Crystal & Space group & Case & Functional & Remark & Eb of interstitial Ar to the vacancy (no ZPE, Eb > 0 for attraction) [eV] & Eb of interstitial Ar to the vacancy (with ZPE, Eb > 0 for attraction) [eV] \\
\hline
trigonal Ta2N & P-31m & argon trapped by the nitrogen vacancy, most stable inequivalent N site, Ar with 4 Ta + 2 N neighbours, host Ta atoms displaced from their lattice positions & r²SCAN & not checked against measurements; the lowest interstitial has a host atom off its site, which may take a high barrier to reach; in the undisturbed crystal it would dissolve less, bind to vacancies more strongly and perhaps move faster & 1.23 & 1.23 \\